Compound, Symmetry, Method, Hill-averaged shear modulus GH [GPa], Aggregate Young's modulus Y (VRH) [GPa], C11 [GPa], C12 [GPa], C13 [GPa], C33 [GPa]
trigonal antimony triselenide, "P3̄m1, trigonal", PBEsol+D3(BJ), 23.47, 61.70, 89.33, 39.04, 39.82, 83.01